At the ωB97X-D3(BJ) level, the pre-reaction complex of the gas-phase protolysis Sn(CH₃)₂F₂ + HF → Sn(CH₃)F₃ + CH₄ (singlet) shows a Sn–C distance (bond broken in the reaction) of 2.10 Å, a Sn–C Mayer BO (bond cleaved in the reaction) of 1.09, a H–F distance (bond broken in the reaction) of 0.95 Å, a H–F Mayer BO (bond cleaved in the reaction) of 0.87, a Sn–F separation for the bond created by the reaction of 3.00 Å and a Mayer bond order of the Sn–F bond formed in the reaction of 0.11.
At the r2SCAN level, cleavage through a sheet of interstitial C in the (001) plane of MoSi2 (space group I4/mmm) (C11b structure, 2.44 C per nm² or 1 per 4 primitive cells of the plane, neutral cell, cut between atomic planes 1.33 Å apart, with Si outermost on both sides) shows a normal traction T_n at rigid opening δ = 2.2 Å of 3.32 GPa.
At the r2SCAN-D4//rev-vdW-DF2 level, the sublimation 1/2 In2(C5H9O2)2(C4H9)4(s) → InC13H27O2(g) (C5H9O2 has SMILES [O-]CC1CCCO1, C4H9 has SMILES [CH2-]C(C)C) (molecular crystal, space group P-1, 1 formula unit per primitive cell, hypothetical packing copied from the Al analogue) (remark: the same calculation in rev-vdW-DF2 missed its lab check on differences between like compounds) shows a static-lattice sublimation energy of 159.7 kJ/mol and a latent heat of sublimation at 298 K of 155.1 kJ/mol.
According to optB86b-vdW, a parallel bilayer of H-WTe2 on ZrS2 midway between AbC AbA and AbC BcB stacking (sites lettered from the bottom, anions in capitals, strained to a common lattice) (remark: not checked against measurements; rough, as the gap is nearly or fully closed) has a potential step ΔV (upper minus lower vacuum) of 620.7 mV.
At the LC-ωPBE-D3(BJ)/SMD//B3LYP-D4 level, the aqueous-phase HF₂⁻ + Ge(OGeH₃)₃-GeH₃ step cleaving the Ge-Ge bond (cluster representation of germanium with native oxide) (3 further explicit waters, etchant at 1 mol/L, associative path) (remark: this method missed its lab check) shows a free energy of the pre-reaction complex with respect to the isolated reactants at 25 °C of 19.7 kJ/mol, a ΔG‡(TS1) vs. separated reactants (Ge–F formation, 25 °C) of 57.6 kJ/mol, a G_rel of the 1st intermediate (adduct, T = 25 °C, referenced to separated reactants) of 37.4 kJ/mol, a Gibbs free energy change at 25 °C from the separated reactants to the second intermediate, with the bond broken and a new group bonded to the central atom of 144.8 kJ/mol, a Gibbs free energy change at 25 °C from the isolated reactants to the third transition state (transfer of hydrogen) of 141.3 kJ/mol and a product-complex free energy at 25 °C, referenced to the free reactants of 2.6 kJ/mol.
According to PBEsol on HSE06 geometries, a Zn–Ca defect pair (Zn_Ga–Ca_Ga) in monoclinic gallia (charge -1, spin 1/2, on the Ga site with 4 O at a mean 1.84 Å and the Ga site with 6 O at a mean 2.00 Å, about C1 symmetry, nucleus: Ca with 6 O at 2.18 to 2.32 Å, part of the defect, 2.24 Å from the atom with the most spin) (remark: the isotropic part lacks core polarization) has an a_iso for calcium-43 of 2.52 MHz and an anisotropic ⁴³Ca hyperfine constant b (A∥ = a + 2b) of -0.12 MHz.
According to PBEsol on r2SCAN geometries, N on O's site (2.1 Å into the monoclinic HfO2(010) from the electrode's outer plane; nearest its centre are N at 0.0 Å, Ti at 1.8 Å and Hf at 2.2 Å) in a stack of m-HfO₂(010) with TiN(001) top and bottom electrodes and 3.7 additional O atoms per nm² (remark: atoms' shifts narrowly missed their lab check; one small model of the interface) has an O 1s ΔBE due to the defect (initial state, single atom, r = 2.8 Å from the defect centre) of 0.01 eV, an initial-state contribution to the defect-induced O 1s binding-energy shift ΔE_B of an individual atom 2.9 Å from the defect center (algebraically lower of 2 distinct shifts at that distance) of -0.08 eV, an initial-state O 1s core-electron binding energy shift (ΔCEBE) induced by the defect on one atom lying 2.9 Å from its centre, the higher in value of 2 classes at that radius of 0.03 eV, a N 1s ΔBE due to the defect (initial state, single atom, r = 2.9 Å from the defect centre) of -0.04 eV, a N 1s ΔBE due to the defect (initial state, single atom, r = 3.0 Å from the defect centre) of -0.03 eV and an O 1s ΔBE due to the defect (initial state, single atom, r = 3.0 Å from the defect centre) of -0.04 eV.
According to BEEF-vdW on rev-vdW-DF2 geometries, an ordered monolayer of the carboxylic acid C12H25NO2 (R-COOH → RCOO* + H*, R = 11-aminoundecyl, H* on a surface anion) on (1̄11) face of bare monoclinic HfO₂ (remark: this kind of calculation missed its lab check) has a surface density that minimises the energy per molecule, of the two values 2.29 and 4.58 of 2.29 molecules/nm².
At the rev-vdW-DF2 level, the reaction Hf(NH2)Cp2Cl2* → Hf(NH2)Cp2Cl* + Cl* on Hf/N-terminated HfN(100) (remark: this method puts whole depositions too far uphill; an adsorbate's ring lies on the surface, and has nearly left its metal) shows a surface reaction energy ΔE, each adsorbate in its own cell of -0.80 eV.
According to r2SCAN, an In atom (bonded to 6 O; 3.31 Å from the defect) at interstitial H (charge -1; as a hydroxyl; nearest metals Ga at 2.3 Å, Ga at 2.5 Å, In at 2.5 Å, Ga at 2.9 Å and In at 3.0 Å) in a-In-Ga-O (cation ratio In:Ga = 1:2) (remark: not checked against measurements; a learned potential made the glass; metals trap two of the electrons, and in HSE06 such forms are almost never as stable as charge +1; includes a lasting rearrangement of the glass; without the cell's charged background, about 0.2 eV higher per unit of positive charge; with the core hole its sign may differ) has an initial-state indium 1s core-electron binding energy minus its mean value in the film without defects of -0.37 eV and a change in the atom's initial-state In 1s binding energy on introducing the defect of 0.28 eV.
At the HSE06 level, Ge on Si's site next to P on Si's site in β-Si3N4 (space group P63/m) (charge 0, spin 1/2, about C1 symmetry, nucleus: N with 2 Si at 1.70 to 1.71 Å and 1 Ge at 1.86 Å, 1.86 Å from the atom with the most spin) (remark: this charge is never the stable one) shows an a_iso(¹⁴N) of 15.3 MHz, a nitrogen-14 anisotropic hyperfine parameter (A∥ − a)/2 of 1.38 MHz, a ¹⁴N quadrupole coupling constant e²qQ/h of -2.49 MHz, a quadrupolar asymmetry parameter η_Q of 0.43, an integrated spin magnetization in the atom's Voronoi volume of 0.030 electrons and a s-orbital spin population in the atom's PAW sphere of 0.005 electrons.
According to r2SCAN, vacancy-mediated migration of Y in hexagonal Al1 C1 Ta2 (space group P6₃/mmc) (starting from Y on Al's site and a vacancy of Al, whose lowest pair has Y moved to Ta's site) (remark: not checked against measurements; an upper bound; activation energies built on it missed their lab check) has an activation energy for migration within the (001) plane of 1.27 eV and a peak energy of the highest impurity–vacancy exchange step, measured from the most strongly bound impurity–vacancy pair of 1.07 eV.